Simulation summary

With rSCAN, we obtain for the (10-10) surface plane of CsC8 (cesium graphite) in P6/mmm (12.9 Å film) an electronic DOS in a window of about ±0.2 eV centered on the Fermi energy of 0.378 states/eV per atom.

Calculations on a Zr3C2(11-20) slab in R-3m (6.6 Å film) with r²SCAN+SOC yield a γ_surf of 2.65 J m⁻².

Calculations on Sr2AuAl in R3m with DFT (PBEsol) (remark: without LO-TO splitting) yield an ω_max(Γ) of 265 1/cm.

With r2SCAN meta-GGA, we obtain for a Nb2WTiO8(100) slab in Cmmm (3.4 Å film) a mean nearest-neighbour (NN) spacing of 1.944 angstrom, a height difference between the highest and lowest nuclei in the film of 2.471 angstrom and a minimum nearest-neighbour distance of 1.883 angstrom.

Calculations on a neutral Ta antisite on the Ir site in Hf2TaIr in P4/mmm (32-atom cell) with mBEEF yield an electronic DOS in a window of about ±0.4 eV centered on the Fermi energy of 0.924 states/eV per atom.

Calculations on LaY3Si4 in Amm2 with DFT (PBEsol) yield an average volume per atom of 22.0 Å^3/atom.

Calculations on a neutral Hf vacancy (site 1 of 2) in a sheet of Hf3PtS8 (36-atom cell, from the pure elements) with vdW-DF2 (remark: doubtful: it includes the strain energy of another functional's geometry) yield a formation enthalpy of 7.45 eV.

Calculations on a Ti4SnN2O(11-20) slab in P-6m2 (4.6 Å film) with PBEsol+DMFT yield a largest long-lived d-shell local moment in the paramagnetic state of 0.254 μB, a largest instantaneous d-shell moment m_inst of 1.540 μB and a quasiparticle mass renormalization of 1.274.

With DFT (PBEsol), we obtain for a Co3NiAl3(11-20) slab in R3m (5.3 Å film) an electronic DOS in a window of about ±0.2 eV centered on the Fermi energy of 1.199 states/eV per atom, a spin polarisation in the vicinity of the Fermi level of -59.45 % and a largest local spin magnetic moment μ_spin of 1.581 μB.

Calculations on Si substituting for Zn in monoclinic zinc tungstate (1 in 4) with HSE06 hybrid DFT yield a calculated widest band gap in the vicinity of the Fermi level of 2.785 eV, a calculated HOMO-LUMO gap of 1.313 eV, a M_tot per cell of 2 μB and a largest local spin magnetic moment μ_spin of 0.469 μB.

With DFT (PBEsol), we obtain for a (101) film of Ta3B2 (about 9 Å thick) a cell length a of 6.156 angstrom, a length of lattice vector b of 6.969 angstrom, a mean nearest-neighbour (NN) spacing of 2.177 angstrom and a height difference Δz between the highest and lowest atoms of 7.864 angstrom.

Calculations on a neutral Ga antisite on the As site (site 2 of 2) in In6GaP5As2 in Cm (42-atom cell) with r2SCAN meta-GGA yield an average displacement of first-nearest-neighbor atoms away from the defect site of -0.011 angstrom and a maximum host-atom displacement Δr_max of 0.115 angstrom.

Calculations on TaRh2 in Pnma with r²SCAN+SOC yield an electronic DOS in a window of about ±0.4 eV centered on the Fermi energy of 0.536 states/eV per atom.

With r2SCAN meta-GGA, we obtain for Cr substituting for Ca in CaTi2O4 in Cmcm (1 in 6) a cell length a of 3.033 angstrom, a length of lattice vector b of 9.717 angstrom, a lattice constant c of 10.12 angstrom, an average bond length at the dopant site (6 nearest neighbors) of 2.231 angstrom and a relative change in mean atomic volume of -0.308 %.

Calculations on CsLiHgF6 in P312 with r²SCAN+SOC (remark: doubtful: the cells may differ in a second way, such as a distortion that only some of them made, so their differences needn't come from the stated change) yield an electronic DOS in a window of about ±0.4 eV centered on the Fermi energy of 0.606 states/eV per atom.

With r2SCAN meta-GGA, we obtain for a fcc ruthenium monohydride(110) slab (8.4 Å film) a height difference between the highest and lowest nuclei in the film of 7.037 angstrom and a minimum nearest-neighbour distance of 1.890 angstrom.

Calculations on W3Cu2Al4 in C2/m with r2SCAN meta-GGA yield a calculated E_gap of 0.00 eV.

Calculations on a Sr2Ni3(10-10) slab in P-3m1 (7.0 Å film) with PBEsol+DMFT yield a largest long-lived d-shell local moment in the paramagnetic state of 0.377 μB, a largest instantaneous d-shell moment m_inst of 0.986 μB and a quasiparticle mass renormalization of 1.988.

Calculations on a Sc2SbSe(11-20) slab in P-6m2 (7.9 Å film) with r²SCAN+SOC (remark: doubtful: it includes the strain energy of another functional's geometry) yield a γ_surf of 0.94 J m⁻².

With HSE06 hybrid DFT, we obtain for Cs2AgCoI4Cl2 in C2/m a formation energy of -1.04 eV per atom.

With MACE-MPA-0 (machine-learned potential), we obtain for Sn substituting for Zr in SrZrGeO5 in C2/c (1 in 4) an energy of substitution of 5.07 eV.

With HSE06 hybrid DFT, we obtain for a La2Pd6B(0001) slab in R-3m (15.4 Å film) a work function φ of 3.83 eV.

Calculations on a neutral P-on-Ga antisite in GaPOS3 in P1 (36-atom cell, from the pure elements) with DFT (PBEsol) yield a formation enthalpy of 2.72 eV.

Calculations on Fe substituting for Ga (next to 4 N) in Ga2AlN2P in P3m1 (1 in 8) with r2SCAN meta-GGA (remark: doubtful: the run may have ended in a false, metastable or unconverged electronic or spin state) yield an electronic DOS in a window of about ±0.4 eV centered on the Fermi energy of 0.168 states/eV per atom, a spin polarisation in the vicinity of the Fermi level of -66.93 %, a M_tot per cell of 4.379 μB and a largest local spin magnetic moment μ_spin of 3.527 μB.